rhombohedral AlInSb2 (R3m, #160), +2% biaxial strain parallel to (0001)
functional: DFT (r2SCAN)
a-axis length: 4.591 Å
cell parameter along the c axis: 21.84 Å
calculated density: 4.815 g/cm³
average nearest-neighbor distance ⟨d_NN⟩: 2.734 Å
minimum first-shell coordination distance d_min of Al: 2.672 Å
largest Al–ligand distance in the first coordination shell: 2.765 Å